DFT results

1. Pt2Al (space group Pnma): HISS near-Fermi-level density of states (DOS, window half-width ≈ 0.4 eV) 0.267 states/eV per atom